Calculated properties

formula; case; theory; remark; log10 of the reverse rate constant in s⁻¹ (250 °C)
bare W(110); "reaction Hf(NMe2)4 → C8H23HfN4* + H* (by C-H scission; Hf(NMe2)4 = tetrakis(dimethylamido)hafnium) at a full inhibitor layer of isopropanol (bound by iPrOH → C3H7O* + ½ H2; 4.0 per nm²), 1.48 nm² cell, gas at 10 Pa"; transition-state theory on rev-vdW-DF2//r²SCAN+rVV10; "not checked against measurements; other bonds change too; with estimated vibrations"; 0.8